Formula & Space group & Case & Theory & Remark & Result \\
\hline
CO2 & C2, No. 5 & - & DFT-r2SCAN & doubtful & harmonic mean of the directional hole effective masses 3.344 m₀ \\
Co2Ni3As2 & - & (010) film, about 11 Å thick (on the ordered crystal's own axes), with Fe for the outermost Co & DFT-r2SCAN & doubtful & work function φ 4.01 eV \\
SiSn (001) & I213, No. 199 & 3.6 Å film, hydrogen-capped & DFT-PBEsol & - & computed energy gap 1.35 eV \\
Sc2CoSi2 (010) & C2/m, No. 12 & 5.9 Å film & DFT-HSE06 & - & work function φ 3.99 eV \\
TiNbWAl & P4mm & (110) surface, 9.2 Å film & PET-OMat-S (machine-learned potential) & - & surface energy σ 2.19 J/m2 \\
CsRb4Br5 (110) & I4/mmm, No. 139 & 10.4 Å film & DFT-HSE06 & - & computed energy gap 5.25 eV \\
Al3PAs2 & Imm2 & (010) surface, 11.9 Å film & TPSS & - & CBM depth below vacuum 4.34 eV \\
La8P3NS3 & R-3m, No. 166 & Se at the P position (Se_P), 1 in 6 & SOGGA11 & - & DOS within ~0.4 eV of E_F 0.612 states/eV per atom \\